With PBE, we obtain for a two-dimensional structure of tantalum(IV) sulfide (TaS2) (constrained to the HfS2 lattice) an electronic density of states near the Fermi level (within about 0.2 eV) of 0.744 states/eV per atom.
With LDA, we obtain for ordered Ta0.5Nb0.5O2 [No. 65] (at p = 12 GPa) an electronic density of states near the Fermi level (within about 0.2 eV) of 0.450 states/eV per atom.
With PBEsol+D3(BJ), we obtain for NaTl-type LiGa (constrained to the LiAl lattice) an electronic density of states near the Fermi level (within about 0.2 eV) of 0.185 states/eV per atom and an avg. Fermi velocity vF of 5.509 10⁵ m/s.
With PBE, we obtain for BaPbO2S [P4/mmm] (on the lattice of BaSnO2S) (remark: doubtful) an electronic density of states near the Fermi level (within about 0.2 eV) of 0.191 states/eV per atom.
With PBEsol, we obtain for Ta3WC2N2 [No. 8] ((100) biaxial strain, ε∥ = +2.4%, ε⊥ = 0) an electronic density of states near the Fermi level (within about 0.2 eV) of 0.396 states/eV per atom, a strain energy per atom of 31.66 meV/atom and a direction-averaged in-plane stress σip (positive for tension) of 18.62 GPa.
Calculations on nickel monoaluminide (NiAl) [No. 166] ((0001) biaxial strain, ε∥ = +1.6%, ε⊥ = 0) with PBEsol yield an electronic density of states near the Fermi level (within about 0.2 eV) of 0.412 states/eV per atom and an avg. Fermi velocity vF of 6.278 10⁵ m/s.
Calculations on NbSTe [P-6m2] (+3.6% shear strain between [1-100] and [0001]) with r2SCAN+D3(BJ) yield an electronic density of states near the Fermi level (within about 0.2 eV) of 1.089 states/eV per atom, a strain energy per atom of 0.732 meV/atom and a shear stress of 0.280 GPa.
Calculations on PtFe [No. 221] with PBEsol (remark: not the ground state) yield an electronic density of states near the Fermi level (within about 0.2 eV) of 1.397 states/eV per atom, an avg. Fermi velocity vF of 3.157 10⁵ m/s, an electron spin polarization in an energy window around EF of -81.82 %, an elastic stiffness constant C11 of 120.0 GPa, an elastic stiffness constant C12 of 265.0 GPa and an elastic stiffness constant C44 of 98.69 GPa.
With rSCAN, we obtain for Zr4CN3 [No. 221] (-1.5% biaxial strain parallel to (001)) an electronic density of states near the Fermi level (within about 0.2 eV) of 0.271 states/eV per atom.
Calculations on fcc palladium with LDA yield an electronic density of states near the Fermi level (within about 0.2 eV) of 2.064 states/eV per atom, an avg. Fermi velocity vF of 2.989 10⁵ m/s, a Voigt–Reuss–Hill shear modulus of 54.33 GPa, a VRH Young's modulus of 151.2 GPa, an elastic stiffness constant C11 of 271.2 GPa and an elastic stiffness constant C12 of 213.4 GPa. Experimentally, Pd (Fm-3m) has a shear modulus of 50 GPa (fcc, 293 K), a Young's modulus of 117 GPa (fcc), a C11 of 227.1 GPa (fcc, 298 K) and a C12 of 177.1 GPa (single crystal, 293 K, ultrasonic).
Calculations on B2 MgSc [No. 221] (-0.8% strain applied along the [110] axis) with PBEsol yield an electronic density of states near the Fermi level (within about 0.2 eV) of 1.230 states/eV per atom, an avg. Fermi velocity vF of 3.148 10⁵ m/s, a strain energy per atom of 0.333 meV/atom and an applied uniaxial stress (σ > 0 for tension) of -0.546 GPa.
Calculations on Ti3SiO4 [No. 44] with PBE yield an electronic density of states near the Fermi level (within about 0.2 eV) of 0.433 states/eV per atom.
With LDA, we obtain for TiWRu2 [No. 123] an electronic density of states near the Fermi level (within about 0.2 eV) of 0.723 states/eV per atom and an avg. Fermi velocity vF of 4.522 10⁵ m/s.
Calculations on Au3In4 [No. 139] with LDA yield an electronic density of states near the Fermi level (within about 0.2 eV) of 0.289 states/eV per atom.
Calculations on Pt5NiSi3 [No. 38] with revPBE yield an electronic density of states near the Fermi level (within about 0.2 eV) of 0.218 states/eV per atom.
With revPBE+D3(BJ), we obtain for Cs2InBiCl6 [P4/mmm] (remark: doubtful) an electronic density of states near the Fermi level (within about 0.2 eV) of 0.170 states/eV per atom.